ZnPd3 (P6_3/mmc) / HSE06 / cell volume per atom 15 A^3/atom
Mn2S3 (R-3c), -1% biaxial strain in the (0001) plane / MACE-MPA-0 (machine-learned potential) / cell volume per atom 16 A^3/atom
In5GaAs2Sb4 (Cm), (010)-plane biaxial strain: +0.5% / PET-OMat-S (machine-learned potential) / cell volume per atom 33 A^3/atom
UIrAl (P-62m) / PET-OMat-S (machine-learned potential) / cell volume per atom 19 A^3/atom
Hf3Rh2PtAl3 (P-62m) / PBEsol / cell volume per atom 17 A^3/atom
CdZnTe2 (Pna21) / r²SCAN / cell volume per atom 32 A^3/atom
Pb2HgSeTe2 (I4/mmm) / PBEsol / cell volume per atom 30 A^3/atom
Au8Pb2Sb (C2/m) / PET-MAD-S 1.6 (machine-learned potential) / cell volume per atom 21 A^3/atom